HSE06 run on V5Pt4Ni intermetallic (P4/mmm), (101) facet, t_film = 7.9 Å finished: calculated band gap = 0.00 eV
HISS run on Sc2IrPt intermetallic (P4/mmm), (110) facet, t_film = 9.1 Å finished: calculated band gap = 0.00 eV
HISS run on strontium molybdenum nickel phosphide (SrMoNiP2) (I-4m2), (100) facet, t_film = 3.9 Å (remark: doubtful) finished: calculated band gap = 0.68 eV
HSE06 run on potassium lithium lutetium antimonide (KLi2LuSb2) (P-3m1) finished: calculated band gap = 1.18 eV
PBEsol run on CaScAu4 intermetallic, (110)-oriented film, roughly 10 Å in thickness, outermost Au sites occupied by Ag finished: calculated band gap = 0.00 eV
HSE06 run on Au3Cu intermetallic, (0001)-oriented film, ~12 Å thick ({0001} of the parent hexagonal lattice), outermost Au replaced by Zn finished: calculated band gap = 0.00 eV
HSE06+D3(BJ) run on ordered GaSe0.375S0.625 (Cm) finished: calculated band gap = 2.14 eV
PBEsol run on Pt4PdAu intermetallic (P4/mmm), (101) facet, t_film = 10.8 Å finished: calculated band gap = 0.00 eV
PBEsol+D3(BJ) run on Bi3SbS6, (110)-oriented film, ~8 Å thick, indexed on the ordered crystal's axes finished: calculated band gap = 0.77 eV
HSE12s+SOC run on La3AuZn2 intermetallic, (110)-oriented film, roughly 8 Å in thickness, outermost Au sites occupied by Hg finished: calculated band gap = 0.00 eV
HSE06 run on Y4Al3Zn3 intermetallic (Amm2) finished: calculated band gap = 0.00 eV
HSE06 run on Ta2Pd intermetallic (Fmmm), (100) facet, t_film = 12.7 Å finished: calculated band gap = 0.00 eV
HSEsol run on Pd5AuIn6 intermetallic (P2/m) finished: calculated band gap = 0.00 eV
HSE06 run on Sc3Zn4Al2 intermetallic (C2/m), (010) facet, t_film = 4.3 Å finished: calculated band gap = 0.00 eV
HSE12s+SOC run on ZnBi2O4 (C2/m), (010) surface, 6.8 Å film finished: calculated band gap = 3.37 eV
HSE12s run on GdVO4 (I41/amd), (100) surface, 10.8 Å film finished: calculated band gap = 4.49 eV